{"compound": "orthorhombic AlB12C6N10", "space_group": "#38", "method": "r²SCAN", "net spin moment [Bohr magnetons per atom]": 0.0}
{"compound": "monoclinic Cu8Mo3O16(SO4)", "space_group": "#6", "method": "HSE", "net spin moment [Bohr magnetons per atom]": 0.1}
{"compound": "Cu2BeSiTe4", "space_group": "Pmn21", "method": "HSE", "net spin moment [Bohr magnetons per atom]": 0.0}
{"compound": "hexagonal Ho2ScHfB8", "space_group": "#191", "method": "r²SCAN", "remark": "4f moments left out", "net spin moment [Bohr magnetons per atom]": 0.0}